{"formula": "anatase (TiO2)_8 containing 1 substitutional Zr at Ti positions", "case": "(101) film at +2% biaxial strain, space group P1, the ideal anatase cell's axes", "xc": "r2SCAN+rVV10", "remark": "not checked against measurements; the cell is polar, so this may be a frozen ferroelectric's response; includes local shifts around the defects", "P_ionic from formal oxidation states [μC/cm²]": 2.1}
{"formula": "rutile cell of 8 TiO2 formula units with substitution of 1 Gd for Ti and 1 F for O", "case": "lowest-energy configuration found, relaxed to zero stress, space group P1, parent rutile axes with a ≤ b", "xc": "r2SCAN+rVV10", "remark": "not checked against measurements; the cell is polar, so this may be a frozen ferroelectric's response; undoped rutile TiO2 comes out much too soft; includes local shifts around the defects", "P_ionic from formal oxidation states [μC/cm²]": 4.1}
{"formula": "TiO2 in the rutile structure with Sc on 1 of the Ti sites and Li on 1 of the interstitial sites in 8 formula units", "case": "lowest-energy configuration found, relaxed to zero stress, space group P1, parent rutile axes with a ≤ b", "xc": "DFT (PBEsol)", "remark": "not checked against measurements; functionals disagree on whether it's polar; the cell is polar, so this may be a frozen ferroelectric's response; undoped rutile TiO2 comes out much too soft; includes local shifts around the defects", "P_ionic from formal oxidation states [μC/cm²]": 6.7}
{"formula": "perovskite superlattice with SrTiO3 and BaZrO3 layered parallel to the (111) plane", "case": "3 and 1 cation planes in turn, stress-free, space group R3, pseudocubic axes a ≤ b ≤ c", "xc": "r2SCAN+rVV10", "remark": "not checked against measurements; functionals disagree on how polar it is; the cell is polar, so this may be a frozen ferroelectric's response; omits the quantum motion that keeps real SrTiO3 non-polar", "P_ionic from formal oxidation states [μC/cm²]": 5.1}